First-principles data

[r²SCAN+rVV10] cubic Bi₄Ge₃O₁₂(100) covered by tetragonal WO₃(001): work of separation W_sep = 0.61 J m⁻², minimum atom–atom distance between film and substrate = 1.86 angstrom, interfacial dipole = -0.99 eV
[DFT-r2SCAN] Sc₃CoC₄ contact on Si(100): specific interface energy γ_i = 0.34 J m⁻²
[r²SCAN+rVV10] trigonal SrMg₂Bi₂(0001) covered by cubic CuS₂(100) (remark: this method failed a lab check: work of separation): work of separation W_sep = 0.82 J m⁻²
[r²SCAN+rVV10] rhombohedral ZnPtF₆(011̄2) covered by rhombohedral CaMgC₂O₆(101̄1): work of separation W_sep = 0.69 J m⁻², minimum atom–atom distance between film and substrate = 1.97 angstrom, interfacial dipole = -1.76 eV
[r²SCAN+rVV10] cubic ZnSe(110) covered by cubic RuSi(110): work of separation W_sep = 1.27 J m⁻², minimum atom–atom distance between film and substrate = 2.27 angstrom, interfacial dipole = 0.13 eV
[a dielectric-dependent hybrid with spin–orbit coupling] NaNbO₃–KNbO₃ heterointerface on a (001) NaNbO₃ substrate (remark: this method failed a lab check: barrier for electrons): conduction band offset ΔE_c (positive if lower in NaNbO₃) = -0.453 eV
[r²SCAN+rVV10 with HSE06 band edges] single-layer arsenene supported on TiS₂ (remark: this method failed a lab check: a barrier's change between two contacts, against spectra): electron Schottky barrier = 1.964 eV, hole Schottky barrier = 0.141 eV
[r²SCAN+rVV10] tetragonal TeO₂(101) covered by trigonal TiSe₂(0001): minimum atom–atom distance between film and substrate = 3.17 angstrom, interfacial dipole = 0.01 eV
[r²SCAN+rVV10] Ir(001)/α-silicon nitride-type Si₃N₄(0001) interface: interfacial separation = 1.70 angstrom
[DFT-r2SCAN] Rh₂P contact on AlN(0001): specific interface energy γ_i = 2.45 J m⁻²
[r²SCAN+rVV10] tetragonal TlInTe₂(110) covered by cubic Fe(111) (remark: this method failed a lab check: work of separation): work of separation W_sep = 1.46 J m⁻²
[DFT-r2SCAN] TiSb on GaN(0001): specific interface energy γ_i = 0.38 J m⁻²